DFT results

compound; space group; system; functional; remark; result
cubic tantalum carbide; -; (110) slab, top layer a half-occupied layer of TaC, then TaC; r2SCAN meta-GGA; -; "outward displacement of the outermost Ta atoms relative to the slab centre -0.26 Å; outward displacement of the outermost C atoms relative to the slab centre -0.03 Å"
orthorhombic ScTi2N3; Immm, orthorhombic; dilute Sn dopant; r2SCAN meta-GGA; it replaces Ti; "solution energy at the solubility limit 3.39 eV; ΔV 6.8 Å³ per solute atom"
tetragonal Sr3BN3; P4/mmm, tetragonal; substitutional Co on the Sr site, 1a (0, 0, 0); r2SCAN with HSE06 band edges; -; "ZPL of the conduction-band-to-defect transition (initial charge state +3) 0.79 eV; relaxation energy E_rel (electron capture, initial charge +3) 0.56 eV; average vibrational quantum for electron capture by a centre of charge +3 40 meV; Huang–Rhys factor S (lower bound, electron capture, q = +3) 14.0; classical electron capture barrier for charge state +3 0.02 eV"
triclinic C20H18N4O15P2V4; P-1, triclinic; -; HSE06 hybrid DFT; -; calculated monolayer bandgap E_g 2.81 eV
triclinic KLi3GeO4; P-1, triclinic; (111) slab, top layer 2 Li, then Li, from the bulk band edges; r2SCAN meta-GGA; -; electron affinity (EA) -0.1 eV
Cu2Sb; P4/nmm; (101) surface, ending in Cu over Cu and Sb; r2SCAN meta-GGA; -; E_surf 0.9 J/m^2
arsenopyrite-type rhodium diphosphide; -; neutral P vacancy defect, Wyckoff 4e, x = 0.34, y = 0.62, z = 0.13, phosphorus-rich growth conditions; r2SCAN meta-GGA; -; E_form 3.2 eV
trigonal FeCoAl; P3m1, trigonal; (10-10) slab, top layer a half-occupied layer of FeAl, then FeCo; r2SCAN meta-GGA; -; work function Φ 4.5 eV
CuAu-type InGaAs2; -; substitutional Fe on the Ga site; r2SCAN+rVV10 with HSE06 band edges; -; "E_ZPL (hole capture, initial charge -1) 0.54 eV; lattice relaxation energy for hole capture by the -1 charge state 0.06 eV; peak emission energy E_em for hole capture at charge -1 (if radiative) 0.48 eV; free-to-bound emission linewidth at 300 K (hole capture in charge state -1) 0.13 eV"
ScGa3N4; Cm; Ho on Sc's site; r2SCAN with HSE06 band edges; 4f levels left out; "donor level (0/+) above E_v 0.27 eV; donor level (0/+) below E_c 3.12 eV"
rhombohedral Sc3Ti5N8; R-3m, rhombohedral; (10-11) slab, top layer a half-occupied layer of Sc2Ti2, then 4 N; r2SCAN meta-GGA; -; "surface energy averaged over both terminations 3.22 J/m^2; azimuthally averaged mean surface stress (tensile > 0) 0.0 N/m"
GaP; F-43m; Hf migration by the vacancy mechanism, zinc-blende, on Ga's site, paired with a vacancy of Ga, charge -2; r2SCAN meta-GGA; -; "migration barrier for 3D diffusion 2.12 eV; peak energy of the highest guest-atom jump 0.43 eV"
orthorhombic Cu3PSe2S2; Pmn2_1, orthorhombic; (100) slab, top layer a half-occupied layer of Cu, then S, from the bulk band edges; HSE06 hybrid DFT; -; electron affinity (EA) 4.6 eV
PdSn3; Cmce; (001) surface, ending in Sn (out of 3 Sn) over 2 Pd; r2SCAN meta-GGA; -; work function Φ 4.4 eV
Mg2Ag2In; C2/c; (001) surface, ending in Ag over Mg; r2SCAN meta-GGA; -; mean of the two principal surface stresses (tension positive) 0.5 N/m
orthorhombic cadmium orthoborate; Pnnm, orthorhombic; (001) slab, top layer Cd, then 2 O; r2SCAN meta-GGA; -; outward displacement of the outermost Cd atoms relative to the slab centre -0.27 Å